DFT results

1. tetragonal AlTi2Nb2N5 (aluminum titanium niobium nitride) (I4/mmm): DFT (r2SCAN) shear modulus 178 GPa, Young's modulus 446 GPa
2. orthorhombic Sc2Au3Sb3 (scandium gold antimonide) (Imm2): hybrid DFT (HSE06) calculated band gap 0.35 eV
3. orthorhombic ScTi2Ru3 intermetallic (Cmmm), (010) slab: DFT (r2SCAN) surface energy 2.43 J/m²
4. Rb2TeS2 (Cmc21): r²SCAN+rVV10 shear modulus 12 GPa, Young's modulus 30 GPa